Calculated properties

We ran DFT (r2SCAN) on an O atom (bonded to 3 In and 1 Ga; 3.95 Å from the defect) at interstitial H (charge -1; as H on metal; nearest metals Ga at 1.7 Å, In at 2.0 Å, Ga at 3.3 Å, In at 3.3 Å and In at 3.4 Å) in amorphous ternary oxide containing indium and gallium in a mole ratio of 1 to 1 (remark: such values missed their lab check; a learned potential made the glass; usually not the lowest form at this charge) and found that its oxygen-17 quadrupolar coupling C_Q is -3.18 MHz and its quadrupolar asymmetry is 0.48.
We ran DFT (r2SCAN) on an O atom (bonded to 1 In, 1 Ga and 1 Zn at 1.86 to 2.16 Å) in a-InGaZnO (In:Ga:Zn = 3:2:1) (defect-free, quenched sample 1) (remark: such values missed their lab check; a learned potential made the glass; the sign means little, as η is near 1) and found that its oxygen-17 quadrupolar coupling C_Q is 3.44 MHz and its quadrupolar asymmetry is 0.90.
When an O atom (bonded to 2 In and 1 Ga; 3.05 Å from the defect) at an O vacancy (charge +2; the missing O was bonded to 2 In and 2 Zn; nearest metals Zn at 2.1 Å, In at 2.4 Å, In at 2.5 Å, Zn at 2.5 Å and In at 3.2 Å) in a-InGaZnO (In:Ga:Zn = 3:1:2) is calculated with HSE06 on r2SCAN geometries (remark: such values missed their lab check; a learned potential made the glass), the oxygen-17 quadrupolar coupling C_Q is 4.69 MHz.
When an O atom (neighbours Zn at 1.89 Å (which has 4 O), Zn at 1.95 Å (5 O), In at 2.02 Å (5 O); 3.09 Å from the defect) at an O vacancy (charge +2; the missing O was bonded to 1 In, 1 Ga and 2 Zn; nearest metals In at 2.4 Å, Zn at 2.4 Å, Ga at 2.6 Å, Zn at 3.0 Å and Zn at 3.2 Å) in non-crystalline InGaZnO4 formed by cooling at 270 kelvin per picosecond is calculated with HSE06 on r2SCAN geometries (remark: such values missed their lab check; a learned potential made the glass), the oxygen-17 quadrupolar coupling C_Q is 3.99 MHz and the quadrupolar asymmetry is 0.68.
We ran DFT (r2SCAN) on an O atom (bonded to 2 In and 2 Zn; 3.03 Å from the defect) at an O vacancy holding two H (charge +2; as one H on metal and a hydroxyl; the missing O was bonded to 2 In and 2 Zn; nearest metals Zn at 1.9 Å, In at 2.2 Å, In at 2.2 Å, Zn at 2.6 Å and Zn at 3.5 Å) in a-InGaZnO (In:Ga:Zn = 2:1:1) (remark: such values missed their lab check; a learned potential made the glass) and found that its oxygen-17 quadrupolar coupling C_Q is 1.23 MHz and its quadrupolar asymmetry is 0.37.
When an O atom (bonded to 3 Ga; 2.93 Å from the defect) at interstitial H (charge -1; as a hydroxyl; nearest metals Ga at 2.6 Å, Ga at 2.6 Å, Ga at 2.8 Å, Ga at 2.9 Å and Ga at 3.1 Å) in amorphous Ga2O3 is calculated with LAK on r2SCAN geometries (remark: such values missed their lab check; a learned potential made the glass; metals trap two of the electrons, and in HSE06 such forms are almost never as stable as charge +1; includes a lasting rearrangement of the glass), the oxygen-17 quadrupolar coupling C_Q is 5.61 MHz.
We ran LAK on r2SCAN geometries on an O atom (bonded to 3 In and 1 Zn at 1.97 to 2.30 Å) in amorphous In-Ga-Zn oxide (In:Ga:Zn = 2:1:3) (defect-free, quenched sample 1) (remark: such values missed their lab check; a learned potential made the glass) and found that its oxygen-17 quadrupolar coupling C_Q is -1.86 MHz.
We ran HSE06 on r2SCAN geometries on an O atom (bonded to 4 In; 3.30 Å from the defect) at an O vacancy (charge 0; the missing O was bonded to 1 In and 3 Zn; nearest metals In at 1.5 Å, Zn at 1.7 Å, Zn at 2.4 Å, Zn at 2.4 Å and In at 3.4 Å) in amorphous ternary oxide containing indium and zinc in a mole ratio of 1 to 1 (remark: such values missed their lab check; a learned potential made the glass) and found that its oxygen-17 quadrupolar coupling C_Q is -2.12 MHz.